1. (V_O + 2H) defect near the interface of HfO2 with the GaN(0001) substrate, a-HfO2/GaN(0001) Ga-face, interface 1, 0.8 Å into the a-HfO2: HSE06 (remark: one site in one model; includes a wider rearrangement of the stack; the passivant doesn't stay bonded at the defect; not checked against measurements) energy released on binding 2 free H atoms at constant charge +1 3.39 eV
2. Mo(CH2CHCH2)4 adsorbed on Mo(110) precovered with 2.9 CH2CHCH2 per nm², 1.75 nm² cell: rev-vdW-DF2 (remark: this method missed its lab check on clean surfaces; the layer rearranges into a higher form than its reference, and a lower one may exist; the search may have missed a lower arrangement of the layer) E_ad (negative = bound) -0.98 eV
3. near-interfacial V_Si center in an Al2O3-on-Si(001) stack, 8.6 Å into the Si from interface 2, the lower (001) face of Si against Al2O3, at a site bonded to 4 Si, Fermi level at the VBM of Si, against Si: HSE06 (remark: one site in one model; not converged with the cell's size; not checked against measurements) ΔH_f (q = -3) 7.18 eV
4. bare β-Ga2O3(010), ordered monolayer of the carboxylic acid C7H6O2 (R-COOH → RCOO* + H*, R = phenyl, H* on a surface anion), 1.46 molecules per nm², 1 per cell: r2SCAN+rVV10 on rev-vdW-DF2 geometries (remark: not checked against measurements; the uncoated surface has a lower, rebuilt form) reaction energy per molecule relative to the uncoated surface and gas-phase molecules (negative = favorable) -3.65 eV
5. ZrO2 in the polar orthorhombic Pca2_1 phase, (011) film, ε_biax = +2%, homogeneous ferroelectric switching, oxygen-crossing path, Pbcm intermediate structure: r2SCAN+rVV10 (remark: not checked against measurements) polarization reversal barrier 131.6 meV per formula unit, spontaneous polarisation along c, taken as half the switched charge 70.0 μC cm⁻², P_s (⊥ film plane) 48.4 μC cm⁻²
6. O dangling bond (backed by three Hf) with added H near the interface of amorphous HfO2 on monolayer WS2, within non-crystalline HfO2, 1.5 Å from interface no. 2: r2SCAN+rVV10 (remark: one site in one model; this method missed its lab check) O-H bond length, charge state 0 0.962 Å, harmonic O–H stretching wavenumber in charge state 0 3777 1/cm, anharmonic O–H stretch-mode frequency at charge state 0 3589 1/cm, harmonic O–D stretching frequency, charge state 0 2750 1/cm, anharmonic stretch wavenumber of the O-D bond, charge 0 2649 1/cm
7. silicon in Fd-3m, Ar interstitial at the interstitial-type Frank partial dislocation, Burgers vector 1/3⟨111⟩, line along ⟨110⟩, fault plane (111), core structure: 5/7 ring, with every atom fourfold, one defect per 15.4 Å of line: HSE06 on r2SCAN geometries (remark: the same calculation in r2SCAN missed its lab check) segregation energy to the dislocation with E_F at VBM + 0.19 eV, sign chosen so that positive means attraction 2.82 eV, segregation energy to the dislocation with E_F at VBM + 0.8 eV, sign chosen so that positive means attraction 3.00 eV
8. amorphous 1:2:1 indium-gallium-zinc oxide, H atom (of a hydroxyl; nearest O at 1.016 and 1.58 Å; its O has Ga at 1.87 Å (which has 4 O), Ga at 1.89 Å (5 O)) at interstitial H (charge +1; as a hydroxyl; nearest metals Ga at 2.3 Å, Ga at 2.6 Å, In at 2.7 Å, Ga at 2.8 Å and In at 3.0 Å): LAK on r2SCAN geometries (remark: such values missed their lab check, which had only other elements; a learned potential made the glass) ²H C_Q 0.155 MHz, asymmetry parameter η of the electric field gradient tensor 0.12